First-principles data

Formula & Space group & Functional & Remark & Magnetic moment [μ_B/atom] \\
\hline
scheelite-type CaMoO$_{4}$ & - & r²SCAN & - & 0.00 \\
LaGeI & R-3m & rev-vdW-DF2 & - & 0.00 \\
hexagonal lanthanum palladium boride (LaPd$_{7}$B$_{2}$) & P$\bar{6}$m2 & r²SCAN & - & 0.00 \\
tetragonal RbCaH$_{2}$F & P4/mmm & r²SCAN+rVV10 & - & 0.00 \\
ThOs2 & Fd-3m & r²SCAN & - & 0.00 \\
trigonal potassium lanthanum protactinium oxide (KLa$_{2}$PaO$_{6}$) & P$\bar{3}$m1 & r²SCAN & - & 0.00 \\
tetragonal scandium palladium hydride (ScPdH) & P4/mmm & r²SCAN & - & 0.00 \\
tetragonal cesium indium bromide (CsInBr$_{2}$) & P4/mmm & vdW-DF-cx & - & 0.00 \\
orthorhombic intermetallic LaNiHg$_{2}$ & Cmcm & r²SCAN & - & 0.00 \\
hexagonal intermetallic AcPtSn & P$\bar{6}$2m & r²SCAN & - & 0.00 \\
monoclinic PbSn(AsO$_{4}$)$_{2}$ & C2/m & r²SCAN & - & 0.00 \\
orthorhombic intermetallic ZrIrSn & Pnma & r²SCAN & - & 0.00 \\
cubic intermetallic LiGa & Pm$\bar{3}$m & r²SCAN & - & 0.00 \\
tetragonal sodium lithium zinc iodide (NaLi$_{3}$Zn$_{2}$I$_{8}$) & P$\bar{4}$ & r²SCAN+rVV10 & - & 0.00 \\
tetragonal lithium bismuth indium selenide (Li$_{2}$BiInSe$_{4}$) & I$\bar{4}$m2 & r²SCAN+rVV10 & - & 0.00 \\
wurtzite BP & P63mc & PBE0 & - & 0.00 \\
trigonal LiCd$_{2}$BrCl$_{4}$ & P3m1 & r²SCAN+D4 & - & 0.00 \\
cubic intermetallic Nb$_{2}$ReRh & Fm$\bar{3}$m & r²SCAN & - & 0.00 \\
orthorhombic intermetallic YRh$_{3}$Zn$_{2}$ & Cmmm & r²SCAN & the magnetic order is undecided & 0.12 \\
cubic hafnium boride (HfB$_{12}$) & Fm$\bar{3}$m & r²SCAN & - & 0.00 \\
trigonal Au$_{2}$Sb$_{4}$Te$_{3}$ & P$\bar{3}$m1 & r²SCAN & - & 0.00 \\
monoclinic sodium lithium iodide (NaLi$_{3}$I$_{4}$) & P2$_{1}$ & r²SCAN+rVV10 & - & 0.00 \\
tetragonal intermetallic La$_{2}$Mg & I4/mmm & r²SCAN & - & 0.26 \\
Li2MnFeO4 & I-4m2 & r²SCAN+U & the magnetic order is undecided & 0.00 \\
tetragonal Si$_{9}$Sb & I$\bar{4}$m2 & r²SCAN+rVV10 & - & 0.00 \\
cubic scandium hydride (ScH) & Fm$\bar{3}$m & r²SCAN & - & 0.12 \\
tetragonal Ga$_{6}$Ge$_{2}$SiS$_{3}$ & I$\bar{4}$2d & r²SCAN & - & 0.00 \\
stetindite (CeSiO$_{4}$) & - & r²SCAN+rVV10 & - & 0.00 \\
trigonal Zr$_{2}$PCl$_{2}$ & P$\bar{3}$m1 & optB86b-vdW & - & 0.00 \\
trigonal Sn$_{4}$TeSe$_{7}$ & P3m1 & r²SCAN+rVV10 & - & 0.00 \\
hexagonal zirconium lead phosphide (Zr$_{5}$Pb$_{3}$P) & P6$_{3}$/mcm & r²SCAN & - & 0.00 \\
orthorhombic zirconium titanium germanide (ZrTiGe$_{2}$) & Cmcm & r²SCAN & - & 0.04 \\